HSE06 on r2SCAN geometries predicts that an O atom (bonded to 2 In, 1 Ga and 1 Zn; 2.83 Å from the defect) at interstitial H (charge -1; as H on metal; nearest metals Zn at 1.7 Å, Zn at 1.7 Å, In at 2.6 Å, Ga at 3.3 Å and Zn at 3.3 Å) in amorphous InGaZnO4 (a-InGaZnO4) (remark: such values missed their lab check; a learned potential made the glass; usually not the lowest form at this charge) has a ¹⁷O quadrupole coupling constant (C_Q) of -2.46 MHz.
optB88-vdW//rev-vdW-DF2 gives the breakup of surface-bound COH into adsorbed OH and a C adatom on the Si-terminated (011) face of IrSi (unit cell edges b < a < c) (remark: the same calculation in rev-vdW-DF2 missed its lab check) an activation energy (E_a) relative to the adsorbed reactant state of 0.94 eV.
B2GP-PLYP-D3(BJ)//ωB97X-D3(BJ) gives the gas-phase dissociative ionization e⁻ + Mo(PhEt)(CO) → Mo(PhEt) + CO⁺ + 2 e⁻ (PhEt: ethylbenzene) (remark: not checked against measurements) a thermochemical threshold at 0 K of 16.22 eV.
PBE0-D3(BJ)//ωB97X-D3(BJ) predicts that gaseous Hf(OEt)4 (name: tetraethoxohafnium) (remark: not checked against measurements) has a vertical IE of 8.82 eV and an ionization energy (adiabatic) of 8.61 eV.
DFT (r2SCAN) predicts that InAs:Be (F-43m, [Be] = 1.1×10²¹ cm⁻³, 6.25% of the In sublattice) (periodic array of neutral dopants, at the undoped r2SCAN+rVV10 lattice, no spin-orbit coupling) (remark: not checked against measurements) has a free-hole count per dopant of 1.
HSE06-D3(BJ)//r2SCAN+rVV10 gives the reaction O-H* + RuCp2 → O-Ru(C5H5)* + CpH (RuCp2 = bis(cyclopentadienyl)ruthenium) on amorphous HfO2 surface bearing 6.7 OH groups per nm² (1.19 nm² cell) (remark: r2SCAN+rVV10 missed its lab check on barriers; one patch of a glass that a learned potential made) an activation barrier relative to the adsorbed state of 2.42 eV and a saddle-point energy relative to the isolated reactants of 1.17 eV.
r2SCAN+rVV10 gives the reaction SiMe2(nBu)(NMe2) → SiC8H21N(H)* (in which the surface's O-H bond parts, with what it took from the surface in brackets; SiMe2(nBu)(NMe2) = butyl(dimethylamino)dimethylsilane) on amorphous SiO2 surface bearing 4.1 OH groups per nm² (1.45 nm² cell) (remark: one patch of a glass that a learned potential made; the saddle may be that of another motion; the slab has a lower form) an atoms-in-molecules (AIM) charge of the reacting O atom at the transition state of -1.49 e, an atoms-in-molecules (AIM) charge of the reacting H atom at the transition state of 0.66 e and an atoms-in-molecules (AIM) charge of the reacting N atom at the transition state of -1.52 e.
r2SCAN + a Boltzmann size-effect model gives AgAuZn2 (Fm-3m) ((001) top surface, current along [110], single crystal with fully diffuse surfaces) (remark: not checked against measurements; its bulk resistivity comes from a calculation that missed its lab check) a thin-film resistivity at 295 K and 5 nm thickness of 15.6 μΩ-cm, a thin-film resistivity at 295 K and 10 nm thickness of 11.3 μΩ-cm and a thin-film resistivity at 295 K and 20 nm thickness of 8.87 μΩ-cm.
ωB97M-V/SMD//B3LYP-D4 with no outer waters predicts that aqueous [Ce(OH)4(H2O)2] (distorted octahedral, singlet) has a Ce IAO atomic charge of 1.32 e, an average IAO charge per hydroxide ligand of -0.41 e, a mean IAO partial charge on the H₂O ligands of 0.16 e and a q_IAO(most positive H) of 0.428 e.
r2SCAN-D4//ωB97X-D3(BJ) predicts that the gas-phase dissociation CMe4 → tBu + CH3 (parent molecule: neopentane) (remark: not checked against measurements) has a ΔE_diss(0 K) of 3.22 eV.
ωB97M-V//ωB97X-D3(BJ) gives the gas-phase ion-pair formation e⁻ + RhCp(PMe3) → Rh(PMe3)⁺ + Cp⁻ + e⁻ (remark: not checked against measurements; a ground state's spin is unsure) a thermochemical threshold at 0 K of 7.21 eV.
rev-vdW-DF2 gives the elementary step Co(CH2CHCH2)(CO)* + * → Co(CO)* + CH2CHCH2* on Si-terminated CoSi2(111) (remark: this method missed its lab check) an activation energy (E_a) relative to the adsorbed reactant state of 0.63 eV.